DFT results

formula	space group	case	method	result
CuZn₂AlTe₄	I-42m	-	QSGW	calculated bandgap 3.0 eV
Bi₂PdO₄	P4/ncc	(110) surface	DFT-r2SCAN	surface energy per unit area 0.6 J m-2